Computed values

Q: What does DFT-r2SCAN give for an In atom (bonded to 5 O; 2.67 Å from the defect) at interstitial H (charge +1; as a hydroxyl; nearest metals Zn at 2.2 Å, In at 2.5 Å, In at 2.6 Å, Ga at 2.6 Å and In at 2.7 Å) in InGaZnO4 in the amorphous state (remark: not checked against measurements; a learned potential made the glass; without the cell's charged background, about 0.2 eV higher per unit of positive charge; with the core hole its sign may differ)?
A: The initial-state In 1s binding-energy shift (relative to its element's mean in the defect-free film) is 0.30 eV and the initial-state In 1s binding-energy shift (relative to the same atom without the defect) is 0.23 eV.